First-principles data

r²SCAN+rVV10//rev-vdW-DF2 run on surface reaction Zn(C2H5)2(ads) → Zn(C2H5)(ads) + C2H5(ads) on Mo(110) at an initial C2H5 coverage of 3.6 nm⁻², 1.12 nm² cell (remark: the same calculation in rev-vdW-DF2 missed its lab check on clean surfaces' barriers; the layer rearranges into a higher form than its reference, and a lower one may exist; an adsorbed state may be short-lived) finished: activation barrier relative to the adsorbed reactant = 0.10 eV
rev-vdW-DF2 run on inward diffusion of O at the Ru(10-10) surface, the most weakly bound atom of an adsorbed layer of 14.4 O atoms/nm² (10 per cell), with the others left on the surface, from its most stable site on the surface to that up to 2.15 Å deep (remark: not checked against measurements; metastable, as a structure with a displaced host atom lies lower) finished: overall activation energy (no ZPE) = 0.90 eV, ZPE correction to the activation energy = -0.04 eV, kinetic prefactor (300 °C) = 9.2e+12 s⁻¹
TASK on r²SCAN geometries run on bulk SiGe (F-43m) in which 3.12% of the germanium sites are occupied by selenium (impurity density 7.3×10²⁰ cm⁻³), ordered alloy, periodic array of neutral dopants, at the undoped r2SCAN lattice, no spin-orbit coupling (remark: not checked against measurements; its carriers are neither clearly free nor bound; the conduction band edge is ill-defined) finished: energy of the lowest split conduction-band-edge level in the doped crystal relative to the undoped edge = -0.337 eV, unfolded spectral weight of the lowest component of the split conduction band minimum = 45 %, dopant-induced shift of the second-lowest CBM sublevel = -0.015 eV, CB-edge spectral weight in the 2nd-lowest split level = 20 %, doping-induced shift of the third-lowest sublevel of the split conduction band edge = 0.246 eV, SW of the third-lowest conduction-band-edge sublevel = 33 %
r²SCAN+rVV10 on rescaled r²SCAN geometries run on Ta2N (P-31m), one Ar atom captured by the N monovacancy, the lowest of the inequivalent N sites, Ar next to 4 Ta and 2 N, host Ta displaced off the lattice sites (remark: not checked against measurements; the lowest interstitial has a host atom off its site, which may take a high barrier to reach; in the undisturbed crystal it would dissolve less, bind to vacancies more strongly and perhaps move faster) finished: interstitial Ar–vacancy binding energy without zero-point correction (positive = attractive) = 1.20 eV, Ar–vacancy binding energy (relative to interstitial Ar, positive for attraction, with r2SCAN ZPE correction) = 1.20 eV